fluorinated m-ZrO$_{2}$($\bar{1}$11) with 18.0 F/nm², reaction ZrH3* + F* → Zr vacancy + ZrH3F(g) at a top Zr atom (originally bonded to already come out onto the surface, 6.4 Å from its site, and has 6 F), rebuilt surface geometry, in-plane cell area 1.33 nm² by HSE06-D3(BJ)//r2SCAN+rVV10 (remark: not checked against measurements; includes a rearrangement of the surface; the surface has many rebuilt forms, and lower ones may exist; the surface is metastable, as it has a lower form) => energy change on desorption of the etch product 3.96 eV
HfF4(100) with one added HfF4 unit, reaction Hf(acac)2* + 2 F* → HfF2(acac)2(g) at the added Hf atom (originally bonded to 6 F), 1.52 nm² cell by HSE06-D3(BJ)//r2SCAN+rVV10 (remark: not checked against measurements) => energy change on desorption of the etch product 2.83 eV
F-terminated α-Al$_{2}$O$_{3}$(0001) (15.3 F/nm²), reaction AlCl3* → Al vacancy + AlCl3(g) at a top Al atom (originally bonded to 3 O and 3 F), cell area 1.37 nm² by rev-vdW-DF2//r2SCAN+rVV10 (remark: not checked against measurements; a state may be metastable) => energy change on desorption of the etch product 1.00 eV
surface-chlorinated monoclinic HfO$_{2}$($\bar{1}$11) (Cl coverage: 9.2 atoms/nm²), reaction HfBr2* + 2 Cl* → Hf vacancy + HfCl2Br2(g) at a top Hf atom (originally bonded to 4 O and 3 Cl), cell area 1.31 nm² by RPBE//r2SCAN+rVV10 (remark: not checked against measurements; includes the strain of a crowded layer; may include a rearrangement of the surface) => energy change on desorption of the etch product -0.71 eV
(100) surface of β-ZrF$_{4}$ with one ZrF$_{4}$ unit added, reaction Zr(PMe3)* + 4 F* → ZrF4(PMe3)(g) at the added Zr atom (originally bonded to 6 F), cell area 1.54 nm² by ωB97M-V//r2SCAN+rVV10 (remark: not checked against measurements; a state may be metastable) => energy change on desorption of the etch product 2.58 eV
Cu(111) + adatom, reaction CuCl(CNCH3)* → CuCl(CNCH3)(g) at the added Cu atom (originally bonded to 3 Cu), cell area 1.37 nm² by rev-vdW-DF2//r2SCAN+rVV10 (remark: not checked against measurements) => energy change on desorption of the etch product 1.39 eV
amorphous-phase HfF$_{4}$, reaction Hf(OCH3)2* + 2 F* → Hf vacancy + HfF2(OCH3)2(g) at a top Hf atom (originally bonded to 6 F), cell area 1.39 nm² by RPBE//r2SCAN+rVV10 (remark: not checked against measurements; one site of one small amorphous model) => energy change on desorption of the etch product 0.97 eV
amorphous-phase AlF$_{3}$, reaction Al(Me2amd)* + 2 F* → Al vacancy + AlF2(Me2amd)(g) (Me2amd = N,N'-dimethylacetamidinate) at a top Al atom (originally bonded to 5 F), cell area 1.39 nm² by r2SCAN+rVV10 (remark: not checked against measurements; one site of one small amorphous model) => energy change on desorption of the etch product 3.94 eV
fluorinated β-Ga2O3(010), with 11.6 F per nm², reaction GaH2* + F* → Ga vacancy + GaH2F(g) at a top Ga atom (originally bonded to 3 F and 2 O), 1.37 nm² cell by r2SCAN+rVV10 (remark: not checked against measurements; a state may be metastable; the surface is metastable, as it has a lower form) => energy change on desorption of the etch product 3.53 eV
NiCl$_{2}$ surface with (10$\bar{1}$4) orientation, reaction Ni(dmae)2* → Ni vacancy + Ni(dmae)2(g) (dmae = 2-dimethylaminoethoxide) at a top Ni atom (originally bonded to 5 Cl), cell area 1.44 nm² by ωB97M-V//r2SCAN+rVV10 (remark: not checked against measurements; another spin state is close in energy) => energy change on desorption of the etch product 4.56 eV
fluorinated bixbyite In$_{2}$O$_{3}$(111) with 3.4 F/nm², reaction InH* + 2 F* → In vacancy + InHF2(g) at a top In atom (originally bonded to 3 O and 3 F), cell area 1.78 nm² by HSE06-D3(BJ)//r2SCAN+rVV10 (remark: not checked against measurements; a state may be metastable) => energy change on desorption of the etch product 4.70 eV
MgCl$_{2}$ surface with (10$\bar{1}$4) orientation, reaction Mg(PMe3)* + 2 Cl* → Mg vacancy + MgCl2(PMe3)(g) at a top Mg atom (originally bonded to 5 Cl), cell area 1.56 nm² by HSE06-D3(BJ)//r2SCAN+rVV10 (remark: not checked against measurements) => energy change on desorption of the etch product 3.48 eV
bare (10$\bar{1}$0) face of hexagonal wurtzite ZnO, reaction ZnCl2(py)* + 2 H* (on O) → Zn vacancy holding 2 H + ZnCl2(py)(g) (py = pyridine) at a top Zn atom (originally bonded to 3 O), cell area 1.34 nm² by ωB97M-V//r2SCAN+rVV10 (remark: not checked against measurements; a state may be metastable) => energy change on desorption of the etch product 3.22 eV
amorphous-phase AlOF, reaction AlCl* + 2 F* → Al vacancy + AlF2Cl(g) at a top Al atom (originally bonded to 4 F and 2 O), rebuilt surface geometry, in-plane cell area 1.39 nm² by r2SCAN+rVV10 (remark: not checked against measurements; one site of one small amorphous model) => energy change on desorption of the etch product 5.56 eV
LaF3(0001), reaction La(NH3)* + 3 F* → La vacancy + LaF3(NH3)(g) at a top La atom (originally bonded to 9 F), 1.33 nm² cell by rev-vdW-DF2//r2SCAN+rVV10 (remark: not checked against measurements) => energy change on desorption of the etch product 5.26 eV
sixfold-coordinated site on ScF$_{3}$(100), reaction Sc* + 3 F* → Sc vacancy + ScF3(g) at a top Sc atom (originally bonded to 6 F), cell area 1.62 nm² by rev-vdW-DF2//r2SCAN+rVV10 (remark: not checked against measurements; includes a rearrangement of the surface; the vacancy's form may be peculiar to r2SCAN+rVV10) => energy change on desorption of the etch product 4.35 eV
CoCl$_{2}$ surface with (10$\bar{1}$4) orientation, reaction Co(CH3)* + Cl* → Co vacancy + CoCl(CH3)(g) at a top Co atom (originally bonded to 5 Cl), cell area 1.49 nm² by ωB97M-V//r2SCAN+rVV10 (remark: not checked against measurements; another spin state is close in energy) => energy change on desorption of the etch product 2.51 eV
BaF$_{2}$ surface with (111) orientation, reaction Ba(acac)2* → Ba vacancy + Ba(acac)2(g) at a top Ba atom (originally bonded to 7 F), cell area 1.48 nm² by ωB97M-V//r2SCAN+rVV10 (remark: not checked against measurements) => energy change on desorption of the etch product 5.31 eV